Simulation summary

Q: What does SOGGA11 give for Ga$_{2}$NP (space group No. 156) (keeping the Ga$_{2}$NAs lattice) (remark: without LO-TO splitting)?
A: The top zone-centre optical mode is 577 1/cm.

Task: estimate the EAM (force field) result for Co$_{2}$AlNi$_{2}$ (space group No. 12) (remark: without LO-TO splitting).
Answer: top zone-centre optical mode 325 1/cm

Task: estimate the PBEsol result for Ta2NbWRu2 (space group Cmmm) (+3% uniaxial strain along [001], other dimensions held) (remark: without LO-TO splitting).
Answer: top zone-centre optical mode 228 1/cm

Task: estimate the PET-OMat-S (machine-learned potential) result for YFeO$_{3}$ (space group No. 167) (remark: without LO-TO splitting).
Answer: top zone-centre optical mode 634 1/cm

Q: What does HISS give for NiCu$_{2}$Zn (space group No. 225) (remark: without LO-TO splitting)?
A: The top zone-centre optical mode is 242 1/cm.

Q: What does r²SCAN give for Al$_{5}$P$_{4}$Sb (space group No. 82) (remark: without LO-TO splitting)?
A: The top zone-centre optical mode is 429 1/cm.

Q: What does PBEsol give for Mg$_{2}$CdZnO$_{4}$ (space group No. 121) ((001) in-plane biaxial strain of +0.8%) (remark: without LO-TO splitting)?
A: The top zone-centre optical mode is 515 1/cm.

Q: What does PBEsol give for TlGeGaF$_{6}$ (space group No. 143) (keeping the TlSnGaF$_{6}$ lattice) (remark: without LO-TO splitting)?
A: The top zone-centre optical mode is 520 1/cm.

Q: What does MACE-MPA-0 (machine-learned potential) give for Sc$_{6}$Sn$_{2}$O (space group No. 164) (remark: without LO-TO splitting)?
A: The top zone-centre optical mode is 368 1/cm.

Task: estimate the PBEsol result for InGaAl2Sb4 (space group Cm) (remark: without LO-TO splitting).
Answer: top zone-centre optical mode 310 1/cm

Q: What does r²SCAN+rVV10 give for SrIn$_{2}$I$_{4}$ (space group No. 12) ((010) in-plane biaxial strain of -0.8%) (remark: without LO-TO splitting)?
A: The top zone-centre optical mode is 137 1/cm.

Task: estimate the SevenNet-l3i5 (machine-learned potential) result for LuRu$_{3}$B (space group No. 221) (keeping the HfRu$_{3}$B lattice) (remark: without LO-TO splitting).
Answer: top zone-centre optical mode 622 1/cm

Q: What does r²SCAN give for Mg$_{2}$CdO$_{3}$ (space group No. 47) (remark: without LO-TO splitting)?
A: The top zone-centre optical mode is 612 1/cm.

Q: What does HSE06 give for Fe6ZnGe (space group P4/mmm) (remark: doubtful: it relaxed to a cell whose proportions differ from the given one's by over 8%; without LO-TO splitting)?
A: The top zone-centre optical mode is 282 1/cm.

Q: What does PBEsol give for Ti$_{2}$MoZr$_{6}$N$_{3}$ (space group No. 12) (uniaxially strained by -3% along [010], zero transverse strain) (remark: without LO-TO splitting)?
A: The top zone-centre optical mode is 708 1/cm.

Q: What does rVV10 give for LuScO$_{2}$BrCl (space group No. 25) (remark: without LO-TO splitting)?
A: The top zone-centre optical mode is 568 1/cm.